Calculated properties

rev-vdW-DF2//r2SCAN+rVV10 run on α-cristobalite SiO₂(101) surface with a single-silanol density of 4.9 nm⁻², reaction O-SiMe3* + O3 → O-SiMe2(CH2-OOOH)* (oxidant's insertion; following O-H* + SiMe3(NMe2) → O-SiMe3* + HNMe2; the grafted Si is bonded to one O of the surface), 1.63 nm² surface cell (remark: not checked against measurements; a spin crossing wasn't calculated; one determinant describes ozone poorly) finished: forward activation energy, maximum minimum-to-transition-state rise = 0.82 eV, reverse reaction barrier, largest minimum-to-saddle-point rise = 2.32 eV
r2SCAN+rVV10 run on unmodified (1̄11) face of monoclinic-phase HfO₂, ligand transfer O* + SiF4 → O-SiF3* + F*, which hands F to a top Hf atom (originally bonded to 6 O), 1.31 nm² surface cell (remark: not checked against measurements; a higher saddle may lie on the way; the saddle covers only a later part of the step) finished: ΔE‡ relative to the adsorbed state = 0.12 eV, TS energy relative to separated reactants = -1.95 eV